First-principles data

copper (Cu) [Fm-3m], substitutional Ag-F pair (both on Cu sites), 108-site supercell, 2.82 Å apart, on lattice sites 2.53 Å apart, sharing no host neighbours by DFT (r2SCAN) => V_rel(pair) − ΣV_rel(isolated defects) -0.1 Å3, greatest distance moved by a host atom 0.13 Å, q_Bader(Ag) -0.10 e, d_min(Ag-Cu) 2.57 Å, off-center displacement of Ag 0.11 Å, q_Bader(F) -0.75 e
NiAl [Pm-3m], N-O pair (N off-centre on a vacant Ni site and O off-centre on a vacant Ni site), CsCl type structure, 108-site supercell, 4.30 Å apart, on lattice sites 4.96 Å apart, sharing no host neighbours, N beside 4 Al and 1 Ni, O beside 3 Al and 1 Ni by DFT (r2SCAN) => V_rel(pair) − ΣV_rel(isolated defects) 0.7 Å3, greatest distance moved by a host atom 0.30 Å, q_Bader(N) -2.23 e, d_min(N-Al) 1.92 Å, off-center displacement of N 1.23 Å, q_Bader(O) -1.68 e
Mo [Im-3m], C-C pair (interstitial C), 108-site supercell, 3.67 Å apart, sharing 1 host neighbour, each C beside 6 Mo by DFT (r2SCAN) => V_rel(pair) − ΣV_rel(isolated defects) -0.2 Å3, greatest distance moved by a host atom 0.40 Å, Bader charge on C (lower of 2 distinct values) -1.50 e, higher of the 2 distinct C Bader charges -1.49 e, nearest-neighbor C–Mo distance (smaller of 2 distinct values) 1.95 Å, minimum C–Mo separation (largest of its 2 different values) 1.96 Å
aluminium (Al) [Fm-3m], defect pair of interstitial nitrogen and off-center fluorine substituting for aluminum, 108-site supercell, F–N distance 2.46 Å, 2 shared host neighbors, F coordinated by 3 Al and N by 4 Al by DFT (r2SCAN) => V_rel(pair) − ΣV_rel(isolated defects) -0.6 Å3, greatest distance moved by a host atom 0.18 Å, q_Bader(F) -1.02 e, d_min(F-Al) 1.86 Å, off-center displacement of F 1.34 Å, q_Bader(N) -2.44 e
iridium (Ir) [Fm-3m], C_i-H_i defect pair, 108-site supercell, C–H distance 2.88 Å, 2 shared host neighbors, C coordinated by 6 Ir and H by 6 Ir by DFT (r2SCAN) => V_rel(pair) − ΣV_rel(isolated defects) 0.0 Å3, greatest distance moved by a host atom 0.11 Å, q_Bader(C) -0.61 e, d_min(C-Ir) 2.03 Å, q_Bader(H) 0.00 e, d_min(H-Ir) 1.89 Å
copper dialuminide (CuAl2) [I4/mcm], interstitial H paired with Ti substituting for Al, θ phase structure, 96-site supercell, 3.87 Å apart, sharing 1 host neighbour, H beside 2 Al by DFT (r2SCAN) => V_rel(pair) − ΣV_rel(isolated defects) -0.2 Å3, greatest distance moved by a host atom 0.31 Å, q_Bader(Ti) 1.12 e, d_min(Ti-Cu) 2.66 Å, off-center displacement of Ti 0.16 Å, q_Bader(H) -0.90 e
elemental silver (Ag) [Fm-3m], substitutional Ga-In pair (both on Ag sites), 108-site supercell, pair separation 4.14 Å, lattice-site separation 4.11 Å, 4 common host neighbors by DFT (r2SCAN) => V_rel(pair) − ΣV_rel(isolated defects) 0.9 Å3, greatest distance moved by a host atom 0.03 Å, q_Bader(Ga) 0.27 e, d_min(Ga-Ag) 2.88 Å, off-center displacement of Ga 0.02 Å, q_Bader(In) 0.47 e